r²SCAN+SOC gives Ir5In3 (space group Cmmm, No. 65) a DOS within ~0.4 eV of EF of 0.811 states/eV per atom.
r2SCAN gives a neutral Nb vacancy (15-fold site) in Nb3GaC (space group Cmcm) (30-atom cell) a DOS within ~0.4 eV of EF of 0.474 states/eV per atom.
HSE06 predicts that Hf2Mn3Ga (space group P6_3/mmc, No. 194) has a DOS within ~0.4 eV of EF of 0.534 states/eV per atom.
PBEsol predicts that a neutral Sc interstitial in Sc6PtBi2 (space group P31m) (27-atom cell) has a DOS within ~0.4 eV of EF of 1.003 states/eV per atom.
HSE12s gives a neutral Mn-on-Pt antisite in MnIrPt2 (space group P4/mmm) (32-atom cell) a DOS within ~0.4 eV of EF of 0.524 states/eV per atom, a spin polarisation in the vicinity of the Fermi level of 5.41 %, a total spin moment per cell of 2.848 Bohr magnetons and a largest atomic spin magnetic moment of 4.463 Bohr magnetons.
r2SCAN predicts that Nb4AlC2As (space group P-6m2, No. 187) has a DOS within ~0.4 eV of EF of 0.359 states/eV per atom.
r2SCAN predicts that a Pd_Au^0 center in Pd9Au2Zn (space group P4/mmm, No. 123) (24-atom cell) has a DOS within ~0.4 eV of EF of 1.116 states/eV per atom.
rMS-RPBEl predicts that Al substituting for Si in CaRuPtSi2 (space group I-4m2) (1 in 10) has a DOS within ~0.4 eV of EF of 0.353 states/eV per atom.
optB88-vdW predicts that a Si_Al center (site 2 of 3) in Sr2AuAg3Al4 (space group C222, No. 21) (1 in 12) has a DOS within ~0.4 eV of EF of 0.448 states/eV per atom.
HSE06 gives a Ti_Ca center in CaCu4In (space group F-43m, No. 216) (1 in 4) a DOS within ~0.4 eV of EF of 0.294 states/eV per atom.
SOGGA predicts that a Mg_In center in CuIn2Bi2 (space group C2/c, No. 15) (1 in 12) has a DOS within ~0.4 eV of EF of 0.390 states/eV per atom.
PBEsol gives Sn3Sb2Se6 (space group P-31m, No. 162) (remark: doubtful) a DOS within ~0.4 eV of EF of 0.174 states/eV per atom.
mBEEF gives an In_Si center in CrB-type zirconium monosilicide (1 in 12) a DOS within ~0.4 eV of EF of 0.325 states/eV per atom.
PBEsol predicts that a Cu_Co center in Heusler NbCo2Al (space group Fm-3m, No. 225) (25% Cu) has a DOS within ~0.4 eV of EF of 0.552 states/eV per atom, a spin polarisation in the vicinity of the Fermi level of -7.45 %, a total spin moment per cell of 2.267 Bohr magnetons and a largest atomic spin magnetic moment of 1.190 Bohr magnetons.
HSEsol predicts that a Cu_V^0 center in V2CuAl (space group P4/mmm, No. 123) (32-atom cell) has a DOS within ~0.4 eV of EF of 0.541 states/eV per atom.
LDA gives a S_P center in AsP (space group R-3m, No. 166) (1 in 26) a DOS within ~0.4 eV of EF of 0.205 states/eV per atom.